First-principles data

EAM (force field) predicts that the Ag2 Al1 Cu4(11-20) surface [R3m] (thickness t = 6.8 Å) has a specific surface energy of 1.34 J/m^2.
PET-OMAD-S (machine-learned potential) gives Cu4 Se2 Si1 Sn1 Te4 [Cm] a volume per atom of 25.0 Å³/atom.
PBEsol gives LiRhS2 [P-3m1] an elastic stiffness c44 of 32.38 GPa, a VRH Poisson's ratio of 0.269, a speed of sound (longitudinal, polycrystalline) of 5.252 km s⁻¹, a polycrystalline shear wave velocity of 2.951 km s⁻¹ and a θ_D from elastic constants of 393.8 K.
revPBE0 predicts that a neutral S vacancy (next to 4 Zn) in CdZn4S2Te3 [Cm] (30-atom cell) has a theoretical largest spacing between adjacent energy levels near the Fermi level of 2.471 eV and a theoretical HOMO-LUMO gap of 2.471 eV.
SG4 gives the Fe1 Ga2 Y8(110) surface [C2/m] (thickness t = 14.3 Å) an average DOS within approximately ±0.2 eV of the Fermi level of 1.169 states/eV per atom.
PBEsol gives Ge2 La2 N1 Sc2 [I4/mmm] a bulk modulus B_0 of 85 GPa.
HSE06 gives the Cr1 O4 Sc1(110) surface [I4_1/amd] (thickness t = 9.5 Å) an ionisation energy of 5.99 eV.
HSE06 predicts that In2Ga2Al3N7 [R3m] has a theoretical largest spacing between adjacent energy levels near the Fermi level of 2.001 eV and a theoretical HOMO-LUMO gap of 2.001 eV.